First-principles data

Calculations on trigonal K₂Li₅Sb₂ (space group P3̄m1, No. 164) with DFT-r2SCAN yield a resistivity ρ at 300 K of 43.5 μΩ-cm.
With r²SCAN with independent particles and G0W0's gap, at 589 nm, we obtain for zincite (zinc monoxide) (gap: G0W0, wavelength: 589, thickness: 500) a birefringence Δn at 589 nm for a photon energy below the direct gap of 0.008.